DFT results

Q: What does rigid-ion Morse (force field) give for Al2MgO6Ti (space group R3) (-3.6% [0001] uniaxial strain, lateral dimensions fixed) (remark: without LO-TO splitting)?
A: The highest zone-center phonon is 896 cm⁻¹.

Task: estimate the DFT (r2SCAN) result for Pb4CdSTe4 (space group R-3m) (at 6 GPa).
Answer: lowest optical phonon at the zone centre (negative if imaginary) 38.12 cm⁻¹

Task: estimate the hybrid DFT (HSE06) result for t-hafnium oxide (-2.4% (100) biaxial strain).
Answer: calculated band gap 6.23 eV
In experiments on HfO2 (phase not stated), the band gap is 5.6 eV (approximate, gate dielectric).

Task: estimate the DFT (r2SCAN) result for ZrMoN (space group P4/nmm).
Answer: resistivity from phonons at 300 K (in the basal plane) 18.57 μΩ cm, resistivity from phonons at 300 K (along c) 21.17 μΩ cm, electron-phonon coupling constant λ 0.473 and electrons' mean free path at 300 K 7.132 nm

Q: What does PBEsol+D3(BJ) give for ordered Sn0.75Ge0.25Se2 (space group C2)?
A: The calculated band gap is 1.11 eV.

Task: estimate the DFT (PBEsol) result for Co5Cr (space group P4/mmm).
Answer: lowest optical phonon at the zone centre (negative if imaginary) 120.0 cm⁻¹

Q: What does vdW-DF2 give for Ge4Hf3V4Zr (space group I4mm)?
A: The volume is 17.6 Å³ per atom.

Q: What does DFT (r2SCAN) give for AgCCuY2 (space group P4/mmm) (remark: without LO-TO splitting)?
A: The highest zone-center phonon is 668 cm⁻¹.

Task: estimate the PET-OMat-S (machine-learned potential) result for Au4In3 (space group I4/mmm).
Answer: elastic constant C11 68.51 GPa, elastic constant C12 58.72 GPa, elastic constant C13 47.95 GPa, elastic constant C33 189.8 GPa and elastic constant C44 -2.25 GPa

Task: estimate the OFR2 result for Al3AsGaP3 (space group Pmm2).
Answer: calculated smallest direct gap 1.627 eV

Q: What does hybrid DFT (HSE06) give for GeNbPd (space group P63/mmc) (remark: without LO-TO splitting)?
A: The highest zone-center phonon is 247 cm⁻¹.

Task: estimate the DFT (PBEsol) result for Ti2Bi (space group I4/mmm) (+3% biaxial strain in the (100) plane) (remark: without LO-TO splitting).
Answer: highest zone-center phonon 283 cm⁻¹

Task: estimate the DFT (r2SCAN) result for Al3AsP2 (space group I-4m2) (+3% (001) biaxial strain).
Answer: lattice constant a 4.035 Å, lattice constant c 16.11 Å, density 2.758 g/cm³, mean distance to the nearest neighbour 2.414 Å, shortest distance from As to its first shell of neighbours 2.460 Å and longest distance from As to its first shell of neighbours 2.460 Å

Q: What does rSCAN give for HfIrPdSc (space group F-43m)?
A: The density of states within about 0.2 eV of the Fermi level is 0.609 states/eV per atom and the mean Fermi velocity is 4.792 10⁵ m/s.

Task: estimate the hybrid DFT (HSE06) result for MgHfO3 (magnesium hafnate) (space group R-3).
Answer: calculated band gap 6.74 eV

Task: estimate the hybrid DFT (HSE06) result for CsInRuH6 (space group P312).
Answer: formation energy -0.21 eV per atom

Q: What does hybrid DFT (HSE06) give for Ag2SSiSrTe3 (space group Cm)?
A: The calculated band gap is 1.92 eV.

Q: What does r2SCAN+D3(BJ) give for Al2B3N5 (space group R3m)?
A: The volume is 7.6 Å³ per atom.

Task: estimate the DFT (PBEsol) result for Lu3Zr (space group Pm-3m) (remark: without LO-TO splitting).
Answer: highest zone-center phonon 133 cm⁻¹

Task: estimate the LC-ωPBE result for ordered HgSe0.2Te0.8 (space group R3m).
Answer: calculated smallest direct gap 3.795 eV

Task: estimate the rVV10 result for HgSbP (space group Cm) (-1.6% uniaxial strain along [010]) (remark: without LO-TO splitting).
Answer: highest zone-center phonon 331 cm⁻¹

Q: What does DFT (r2SCAN) give for BNiPt2Y (space group P4/mmm)?
A: The lowest optical phonon at the zone centre (negative if imaginary) is -91.10 cm⁻¹.

Q: What does HSE12 give for Mg3Si4Y2Zn (space group Fmmm) (remark: doubtful: the cell and its end members may not have kept one structure)?
A: The energy of mixing from Mg2YSi2 and Zn2YSi2 in the P4/mmm structure is 1.965 meV/atom.

Task: estimate the rVV10 result for NbReMo2Se8 (space group Pmm2).
Answer: density of states within about 0.4 eV of the Fermi level 0.471 states/eV per atom